DFT results

With r²SCAN + spin-orbit coupling, we obtain for CB electrons in In2 S7 Sn3 (space group P21/m) (remark: The undoped crystal's own electrons and holes change the coefficient by 10 μV/K or more up to 10¹⁸ per cm³ at 600 K and up to 10¹⁹ at 900 K, and the second set's often at heavier doping and lower temperature too. Those values hang on the gap, and on giving electrons and holes the same relaxation time. r2SCAN usually makes a gap too narrow. HSE06 gives these bands a gap of 1.02 eV) a Seebeck coefficient at 900 K and a carrier concentration of 1e+18 cm⁻³ of -130 uV/K, a Seebeck coefficient at 900 K and a carrier concentration of 1e+19 cm⁻³ of -397 uV/K, a Seebeck coefficient at 900 K and a carrier concentration of 1e+20 cm⁻³ of -285 uV/K and a Seebeck coefficient at 900 K and a carrier concentration of 1e+21 cm⁻³ of -102 uV/K.

Calculations on Mn1 O6 Ta2 (space group Pbcn) (calculated at 600 K) with r²SCAN+U yield a frequency at 50% cumulative lattice thermal conductivity for 100 nm grains of 67 cm^-1 and a frequency at 90% cumulative lattice thermal conductivity for 100 nm grains of 309 cm^-1.